the HO-Si-CH2-Si(NH)-NH2 dimer structure at ε = −1% was studied in VASP (PBE, half hole), where its ΔEB(O 1s) equals -0.76 eV, its ΔEB(N 1s) equals 0.44 eV, its Si 2p chemical shift for the left atom equals 1.20 eV and its Si(2p) core-electron binding energy shift at the right atom equals 1.26 eV.

a surface with H2N–Si(O)–Si–OH dimers was studied in Quantum ESPRESSO (PBE, equivalent core), where its ΔEB(O 1s) equals -0.01 eV and its Si 2p chemical shift for the left atom equals 1.05 eV.

Within VASP (PBE, half hole), a surface composed of H2N–Si–Si–OCH3 dimers is found to have a ΔEB(O 1s) of -0.18 eV and a Si 2p chemical shift for the left atom of 0.61 eV.

a surface with Cl-Si-O-Si-H dimer units at a strain of −1% was studied in VASP (PBE, initial state), where its ΔEB(O 1s) equals -0.25 eV and its Si 2p chemical shift for the left atom equals 1.04 eV.